the gas-phase dissociative ionization e⁻ + SeH(OiPr) → Se(OiPr) + H⁺ + 2 e⁻ was studied in ωB97M-V//ωB97X-D3(BJ) (remark: not checked against measurements), where its thermochemical threshold Eth(0 K) equals 16.34 eV.
Within scalar-relativistic r2SCAN, an isolated neutral Ru–Xe atom pair (lowest electronic state found, head-on collision, by centre-of-mass energy) (remark: not checked against measurements) is found to have an apsis of the collision at 1 eV of 2.336 Å, an apsis of the collision at 3 eV of 2.058 Å, an apsis of the collision at 10 eV of 1.789 Å, an apsis of the collision at 30 eV of 1.527 Å, an apsis of the collision at 100 eV of 1.239 Å and an apsis of the collision at 300 eV of 0.979 Å.
The Sc(Ga)–H(i) complex in wurtzite gallium mononitride (charge +1, Cs symmetry, local vibrational mode: the highest of 5, mainly a stretch of N-H) was studied in PBEsol at r2SCAN's lattice, where its harmonic wavenumber equals 3167 cm^-1.
Within rev-vdW-DF2, O at a subsurface interstitial site of Al-terminated Al3Ti(110) (the most weakly bound atom of an adsorbed layer of 5.7 O atoms/nm² (4 per cell), with the others left on the surface, most stable site up to 2.15 Å deep) is found to have a largest atomic displacement in the host lattice caused by all the cell's oxygen atoms together of 0.65 Å and an elastic energy stored in the cell's host lattice by all its oxygen atoms of 1.07 eV.
Within ωB97M-V/SMD//B3LYP-D4, the second intermediate in the aqueous cleavage of the Si-N bond of Si(NH2)3-NHSi(CH3)3 (a cluster model of SiCN) by acid hydrolysis with H3O⁺ (3 further explicit waters, etchant at 1 mol/L, associative path; at this point: adduct) is found to have a Wiberg bond order between the central Si and the leaving N of 0.77, an IAO partial charge of the central Si of 1.71 e, a leaving N atom charge (IAO) of -1.17 e and a Wiberg bond index of the newly formed Si–O bond of 0.50.
Within B2GP-PLYP-D3(BJ)//ωB97X-D3(BJ), the gas-phase dissociative ionization e⁻ + ZrMeCl2 → ZrCl2 + CH3⁺ + 2 e⁻ (remark: not checked against measurements) is found to have a thermochemical threshold Eth(0 K) of 12.89 eV.
Within r²SCAN, a Zn atom (bonded to 4 O; to 5 O without the defect; 3.52 Å from the defect) at interstitial H (charge +1; as a hydroxyl; nearest metals In at 2.6 Å, In at 2.7 Å, Zn at 2.9 Å, In at 3.2 Å and In at 3.3 Å) in amorphous multicomponent oxide with In, Ga and Zn cations in a mole ratio of 4:2:3 (remark: such values missed their lab check; a learned potential made the glass) is found to have a ⁶⁷Zn C_Q of -28.3 MHz and an EFG asymmetry parameter η of 0.75.
Within r2SCAN-D4//ωB97X-D3(BJ), the product complex of the gas-phase ligand exchange Rh(CH2CHCH2)3 + SiH3N(CH3)2 → Rh(CH2CHCH2)2(N(CH3)2) + SiH3CH2CHCH2 (singlet) (remark: not checked against measurements) is found to have an enthalpy relative to the separated reactants at 298 K of 84.2 kJ/mol.
An In atom (neighbours O at 2.07, 2.12, 2.16, 2.22, 2.42 and 2.48 Å; nearest metal Ga at 3.01 Å; 2.65 Å from the defect) at an O vacancy (charge +2; the missing O was bonded to 2 In and 1 Ga; nearest metals Ga at 2.5 Å, In at 2.5 Å, In at 2.6 Å, Ga at 2.7 Å and In at 3.4 Å) in amorphous In-Ga oxide (In:Ga = 1:1) was studied in HSE06 on r2SCAN geometries (remark: such values missed their lab check, which had only other elements; a learned potential made the glass), where its ¹¹⁵In nuclear quadrupole coupling constant (C_Q) equals 347 MHz and its EFG asymmetry parameter η equals 0.63.
Within B3LYP-D4/C-PCM with no outer waters, the aqueous species Pt(C3H4N2)(H2O)3²⁺ (square planar, singlet, ligand bound by 1 ring N, protonated at ring N; ligand, in any protonation state: imidazole) is found to have a Pt–N(ring) distance of 1.989 Å, a shortest Pt–OH2 bond length of 2.045 Å and a longest Pt–OH2 bond length of 2.084 Å.
the gas-phase dissociation Ga(NMe2) → Ga + NMe2 was studied in ωB97M-V//ωB97X-D3(BJ) (remark: not checked against measurements), where its BDE(0 K) equals 3.06 eV.
gaseous CH2FCF3 (name: 1,1,1,2-tetrafluoroethane) was studied in B2GP-PLYP-D3(BJ)//ωB97X-D3(BJ) (remark: not checked against measurements; the ion is at best metastable), where its adiabatic electron affinity with substantial bond lengthening in the anion equals -0.56 eV and its E(neutral) − E(anion) at the optimised anion geometry (strongly stretched) equals 2.67 eV.
The B step edge (close-packed, triangular microfacet) on the (111) face of elemental rhodium [No. 225] (unreconstructed, one layer high, from the vicinal (553) surface with terraces 10.0 Å wide) was studied in PBEsol (remark: the same calculation in r2SCAN+rVV10 missed its lab check), where its step formation energy E_step per unit cell along the step equals 523 meV and its step line energy equals 196.0 meV/Å.
Within r²SCAN, Rh on Ru's site in amorphous Ru46W28N26 (mean over sites) (remark: not checked against measurements; a learned potential made the glass; only 2 sites gave a value; sites were chosen for an easy hop of the host's atom) is found to have an E_bind to an adjacent Ru vacancy (> 0 for attraction) of 0.10 eV.
The reaction O-H* + Zr(NMe2)4 → O-Zr(NMe2)3* + HNMe2 (Zr(NMe2)4 = tetrakis(dimethylamido)zirconium) on methylated a-SiO2 representing SiOCH, with surface densities of 2.8 nm⁻² for Si-CH3 and 1.4 nm⁻² for OH (1.45 nm² cell, gas at 10 Pa) was studied in transition-state theory on r2SCAN+rVV10 (remark: this method missed its lab check on sticking probabilities; an upper limit; no saddle was found; one patch of a glass that a learned potential made; the slab may have a lower form), where its log10 of the reaction probability per impingement at T = 250 °C equals 0.0.
Within ωB97X-D3(BJ), gaseous AuMe2⁺ (singlet, cation of: dimethylgold) is found to have a ZPE of 1.995 eV.
Within r2SCAN+rVV10, ZrO2 with the monoclinic P21/c structure, Mg acceptors on 3.12% of the cation sublattice, O-site vacancies (1.56%) providing charge compensation (clamped to the polar phase's (111) plane at +1% biaxial strain, in its own lowest orientation, one quasi-random Zr31MgO63 cell) (remark: the monoclinic phase is strongly distorted) is found to have an average Bader charge per Mg atom of 1.76 e, an average Bader charge per Zr atom of 2.67 e and an average Bader charge per O atom of -1.34 e.
the surface reaction AlCl3I* → AlCl2I* + Cl* on the Al-terminated γ-TiAl(110) surface was studied in r2SCAN+rVV10//rev-vdW-DF2 (remark: the same calculation in rev-vdW-DF2 missed its lab check; only an estimate, as no saddle converged; the slab's lower magnetic state isn't used), where its activation energy (Ea) relative to the adsorbed reactant state equals 0.67 eV.
Within HSE06 on r2SCAN geometries, an In atom (bonded to 5 O; to 6 O without the defect; 2.50 Å from the defect) at an O vacancy (charge 0; the missing O was bonded to 3 In and 1 Ga; nearest metals Ga at 1.8 Å, In at 2.0 Å, In at 2.4 Å, In at 2.5 Å and Ga at 3.5 Å) in amorphous multicomponent oxide with In, Ga and Zn cations in a mole ratio of 2:1:2 (remark: such values missed their lab check, which had only other elements; a learned potential made the glass) is found to have a ¹¹⁵In nuclear quadrupole coupling constant (C_Q) of -197 MHz.
A surface Si atom (bonded to 4 Ni and Si, and to O of the adsorbate; 0.2 Å above the adsorbate-free surface's top heavy atom; one of 2 alike) beside reacted H2O2 (split into 2 × OH (on Si)) on clean NiSi(010) (Pnma setting, b the shortest axis) (coverage 0.89 per nm²) was studied in r2SCAN on r2SCAN+rVV10 geometries (remark: the thin slab distorts; the surface is metastable, as it has a lower form; other products may be lower), where its net Bader charge of the silicon atom in the ground state equals 1.13 e, its Bader charge on Si in the core-hole state, including the charge of the hole equals 0.47 e and its highest minus lowest initial-state Si 2p3/2 core-level shift (CLS) among like atoms equals 0.14 eV.
The reaction N(g) → N(surface) on clean Al(110) surface after uptake of 4.4 N atoms/nm² (0.90 nm² cell) was studied in rev-vdW-DF2//r2SCAN+rVV10 (remark: r2SCAN+rVV10 missed its lab check; a rebuilt layer, which a real surface needn't reach), where its average ΔE of reaction over the coverage range from zero to the present coverage equals -6.78 eV.
rutile-type TiO2 with 1 substitutional Ba on the Ti sublattice and 1 vacancy on the O sublattice per 12-formula-unit cell (lowest arrangement found, stress-free, space group P1, the ideal rutile cell's axes a ≤ b) was studied in PBEsol (remark: not checked against measurements; the rutile cell is probably only metastable; the rutile cell is partly reconstructed; the rutile cell can't hold a distortion that may lower it; the cell is polar, so this may be a frozen ferroelectric's response; undoped rutile TiO2 comes out much too soft; includes local shifts around the defects), where its ionic polarization calculated from formal charges equals 20.6 μC/cm².
Within harmonic transition-state theory on r2SCAN+rVV10//rev-vdW-DF2, the step in which adsorbed Ru(CH2CHCHCH2)(CO)3 and adsorbed O react to give adsorbed Ru(CH2CHCHCH2)(CO)2 and adsorbed CO2 on Ru(0001) (remark: the same calculation in rev-vdW-DF2 missed its lab check on barriers; the saddle is only one stage's, and another may be higher; DFT didn't follow the whole path) is found to have a log10 of the site-normalized forward rate constant in s⁻¹ at unit coverages, 200 °C of -12.6, a log10 of the site-normalized forward rate constant in s⁻¹ at unit coverages, 300 °C of -8.0, a log10 of the site-normalized forward rate constant in s⁻¹ at unit coverages, 400 °C of -4.8 and a log10 of the reverse rate coefficient in s⁻¹ per surface site at 300 °C, for unit coverages of the reacting species of 6.1.
Bi(Zr) in monoclinic zirconium(IV) oxide (charge -1, atom: Zr with 7 O at 2.00 to 2.27 Å, 4.0 Å from the defect) was studied in PBEsol ΔSCF on r2SCAN geometries (remark: such values missed their lab check, which had only other elements), where its ΔEB(Zr 3d) relative to the perfect crystal equals -0.29 eV.